We ran r²SCAN+rVV10 on Co$_{2}$PdTe$_{6}$ in P$\bar{3}$1m and found that its bulk modulus is 58 GPa.